Calculated properties

C14 Al2Hf (P63/mmc), -0.8% biaxial strain parallel to (0001)
functional: r2SCAN+rVV10
electronic density of states near the Fermi level (within about 0.4 eV): 0.303 states/eV per atom